Calculated properties

| Crystal | Space group | Functional | Mean atomic volume [Å³ per atom] |
|---|---|---|---|
| orthorhombic intermetallic TiCrCo | Amm2, #38 | r2SCAN | 12.9 |
| Sr6P2NSe | P21/c | r2SCAN+rVV10 | 29.1 |
| rhombohedral Y8SiBi3Te4 | R-3m, #166 | r2SCAN+rVV10 | 29.4 |
| monoclinic NaGeAsSe3 | P21/m, #11 | r2SCAN+rVV10 | 24.1 |
| Sc4IrAg3 | R-3m | r2SCAN | 19.0 |
| monoclinic barium telluride BaTe6 | P21/m, #11 | r2SCAN+rVV10 | 36.4 |
| tetragonal intermetallic Y2AuZn4Al3 | P-4m2, #115 | r2SCAN | 18.4 |
| rhombohedral potassium lead zinc chloride K2PbZnCl6 | R-3, #148 | r2SCAN+rVV10 | 27.3 |
| trigonal silver magnesium rhodium fluoride AgMgRhF6 | P-31c, #163 | r2SCAN | 13.8 |
| Ni5SnTe2 | I4/mmm | r2SCAN+rVV10 | 16.8 |
| orthorhombic radium plutonium oxide Ra2Pu2O7 | Imma, #74 | r2SCAN+U | 17.6 |
| triclinic C28H29ClCuN3O4 | P1, #1 | r2SCAN+rVV10 | 9.1 |
| Fr2SnP2 | Ibam | r2SCAN+rVV10 | 38.1 |
| tetragonal intermetallic Y5AgIn4 | P4/mmm, #123 | r2SCAN | 25.9 |
| rhombohedral silver technetium fluoride AgTcF6 | R-3, #148 | r2SCAN | 14.3 |
| monoclinic cesium plutonium chloride Cs4PuCl7 | C2/m, #12 | r2SCAN+rVV10 | 39.3 |